DFT results

Calculations on C2N2Te (Cmce) (P = 3 GPa) with r2SCAN+D3(BJ) yield a harmonic average of the effective mass of holes over crystal directions of 0.953 mₑ.
With r2SCAN meta-GGA, we obtain for yttrium scandium oxide (YScO4) (Cm) (biaxially strained by -0.5% in the (001) plane) an average volume per atom of 11.7 Å^3/atom.
Calculations on C16H22Br6F2N2Si (P-1) with DFT-LDA yield a G_Hill of 4.98 GPa, a Young's modulus (Voigt–Reuss–Hill average) of 13.40 GPa and a polycrystalline Poisson's ratio ν (Hill average) of 0.344.
With r2SCAN+rVV10, we obtain for the La-Pd-Cu-Zn compound LaPdCuZn (R3m) an average volume per atom of 19.7 Å^3/atom.
Calculations on VCoGe (Pnma) with r2SCAN meta-GGA yield a unit-cell parameter a of 6.022 Å, a unit-cell edge length b of 3.633 Å, a c lattice constant of 6.902 Å, a crystallographic density D_x of 8.029 g/cc and an avg. NN distance r_NN of 2.375 Å.
With r2SCAN meta-GGA, we obtain for strontium pyrotantalate (Sr2Ta2O7) (C2/m) a mean bond length between the Ta site and its 4 nearest neighbours of 1.886 Å.
With r2SCAN meta-GGA, we obtain for titanium platinum phosphide (TiPt5P) (P4/mmm) (biaxially strained by +1% in the (001) plane) a lattice strain Δd/d_0 of the (001) planes of -1.099 %.
With rev-vdW-DF2, we obtain for PtS3SnTe (P3m1) (+1.6% axial strain along [11-20] at fixed cross-section) a calculated E_gap of 0.00 eV.
With HSE06 hybrid DFT, we obtain for H2HfSe (R3m) a calculated lowest direct bandgap of 1.306 eV, a G_Hill of 76.99 GPa, a Young's modulus (Voigt–Reuss–Hill average) of 188.3 GPa, an elastic constant C11 of 244.8 GPa, an elastic constant C12 of 68.20 GPa and an elastic constant C13 of 37.48 GPa.
With PET-MAD-S 1.6 (machine-learned potential), we obtain for Ga6P2AsSb3 (P3m1) a formation energy per atom of -0.30 eV per atom.
Calculations on molybdenum copper sulfide (MoCu3S4) (P-43m) (lattice parameters set to MoCu3Se4 values) with DFT (PBEsol) yield an elastic constant C44 of 17.74 GPa, a largest single-site spin moment (m_max) of 0.501 μ_B, a polycrystalline Poisson's ratio ν (Hill average) of 0.284, a polycrystalline longitudinal sound velocity of 3.525 km s⁻¹, a transverse elastic wave velocity in the polycrystal of 1.935 km s⁻¹ and a Θ_D (elastic) of 232.9 K.
Calculations on Ni4AgPdSn8 (C2/m) (-3% biaxial strain in the (001) plane, other dimensions held) with r2SCAN+rVV10 yield a density of states within about 0.4 eV of the Fermi energy of 0.294 states/eV per atom, a total energy per atom referenced to zero strain of 29.16 meV per atom and an average of the two in-plane principal stresses (tension taken as positive) of -8.779 GPa.